First-principles data

formula, system, functional, remark, result
substitutional F on the O site in amorphous Ga-Zn-O (Ga:Zn = 5:1), "O site, originally CN = 3 with r(O–Ga) = 1.84, 1.92, 1.96 Å", HSE06 (relaxed in HSE06), a learned potential made the glass; not checked against measurements; one site in one model, "energy change on filling the oxygen vacancy from ½F2 (charge 0 before and +1 after, Fermi level at the conduction band edge, negative if favourable) -4.27 eV; energy change on filling the oxygen vacancy from ½F2 (charge +2 before and +1 after, Fermi level at the conduction band edge, negative if favourable) -4.61 eV"
"CH2 adsorbed at the hydroxylated (001) surface of anatase TiO2, with a terminal OH density of 4.7 nm⁻²", molecularly adsorbed at 0.78 per nm², r²SCAN+rVV10, "the real surface's reconstruction is left out; at best metastable, as a reacted form is lower in r2SCAN+rVV10", closest bonding distance of adsorbate C to surface Ti 2.07 Å; closest bonding distance of adsorbate C to surface O 1.42 Å; maximum adsorption-induced C–H bond length change 0.011 Å
F-terminated amorphous Al2O3 (7.2 F nm⁻²), "O atom (bonded to H and C, and to Al of the surface) of intact adsorbed EtOH, adsorbed at an areal density of 0.90/nm²", PBEsol ΔSCF on r²SCAN+rVV10 geometries, "not checked against measurements; one small patch, and a learned potential made the glass; the surface is metastable, as it has a lower form", core-level O 1s binding-energy shift (relative to O bonded to H and C in gaseous EtOH) 2.21 eV
"aluminum-doped HfO2 in the polar Pca2_1 phase, Al on 12.5% of cation sites with compensating V_O on 3.12% of O sites", "(001) thin film under -2% biaxial strain, one quasirandom Hf28Al4O62 supercell", r²SCAN+rVV10, a more distorted form of the stress-free polar phase is lower, effective coordination number of aluminum 5.0; average first-shell bond length of Al 1.881 Å; effective coordination number of hafnium 6.5; average first-shell bond length of Hf 2.105 Å; effective coordination number of oxygen 3.2; average first-shell bond length of O 2.071 Å